| Formula | Space group | Case | Functional | Remark | Surface energy [J/m²] |
|---|---|---|---|---|---|
| AgZn4(001) surface | C2/m | 16.5 Å thick layer | HSE12s | doubtful: it includes the strain energy of another functional's geometry | 0.87 |
| Ca3Sn(10-11) surface | P6_3/mmc | 8.2 Å thick layer | SOGGA | doubtful: it includes the strain energy of another functional's geometry | 0.90 |
| Zr4CoGa(101) surface | P4/mcc | 8.3 Å thick layer | HSE06 | doubtful: it includes the strain energy of another functional's geometry | 1.75 |
| LaGa6 | P4/nbm | (101) surface, 11.8 Å film | PBEsol | - | 1.02 |